Simulation summary

compound, space group, functional, magnetic moment per atom [Bohr magnetons per atom]
MnZrF6, "R-3, No. 148", DFT-PBEsol, 0.6